aqueous cleavage of the Si-O bond of Si(OH)3-OCH3 (a cluster model of deposited SiO2) by acid hydrolysis with H3O⁺, 3 further explicit waters, etchant at 1 mol/L, associative path | PBE0-D3(BJ)/SMD//B3LYP-D4 (remark: this method missed its lab check; probably too high, as the hydronium must stay beside the bond) | Gibbs energy of the reactant complex relative to the separated reactants (25 °C) 19.0 kJ/mol | Gibbs energy of the first transition state relative to the separated reactants (Si-O forms and H transfer, 25 °C) 67.5 kJ/mol | Gibbs energy of the intermediate relative to the separated reactants (adduct, 25 °C) 60.8 kJ/mol | Gibbs energy of the second transition state relative to the separated reactants (Si-O breaks and H transfer, 25 °C) 64.1 kJ/mol | Gibbs energy of the product complex relative to the separated reactants (25 °C) 19.5 kJ/mol